Crystal, System, Method, Remark, Result
HCHO* → HCO* + H* on Ru(0001) precovered with 0.6 cymene nm⁻², "1.59 nm² cell, cymene: p-cymene", harmonic transition-state theory on RPBE//rev-vdW-DF2, -, log₁₀ of the forward rate constant kf (s⁻¹) at 200 °C 13.0; log₁₀ of the forward rate constant kf (s⁻¹) at 300 °C 13.1; log₁₀ of the forward rate constant kf (s⁻¹) at 400 °C 13.1
chd* → cyclo[CH2CHCHCHCHCH]* + H* over iridium (111) precovered with 2.9 PF3 adsorbates per nm², "1.03 nm² cell, chd: 1,3-cyclohexadiene", harmonic transition-state theory on optB88-vdW//rev-vdW-DF2, "the same calculation in rev-vdW-DF2 missed its lab check on clean surfaces' barriers; may be too fast, as any rise to the separated fragments isn't counted", log₁₀ of the forward rate constant kf (s⁻¹) at 200 °C 6.5; log₁₀ of the forward rate constant kf (s⁻¹) at 300 °C 7.7; log₁₀ of the forward rate constant kf (s⁻¹) at 400 °C 8.5
the reaction CH3NCH* → CH3N* + CH* on Al-terminated NiAl(100), -, harmonic transition-state theory on r2SCAN+rVV10//rev-vdW-DF2, the same calculation in rev-vdW-DF2 missed its lab check on barriers, "log₁₀ of the forward rate constant kf (s⁻¹) at 200 °C 1.0; log₁₀ of the forward rate constant kf (s⁻¹) at 300 °C 3.3; log₁₀ of the forward rate constant kf (s⁻¹) at 400 °C 4.9; log10(k_rev/s⁻¹) at 300 °C, per site at unit coverages 2.3"
Si2H6* dissociation to SiH3SiH2* + H* on the (112) face of Si-terminated tetragonal MoSi2 carrying 2.4 (CH3)3CN per nm², lateral cell area: 1.65 nm², harmonic transition-state theory on RPBE//rev-vdW-DF2, "the reactant is unbound in this method, so this means little", log₁₀ of the forward rate constant kf (s⁻¹) at 200 °C -1.9; log₁₀ of the forward rate constant kf (s⁻¹) at 300 °C 0.4; log₁₀ of the forward rate constant kf (s⁻¹) at 400 °C 2.0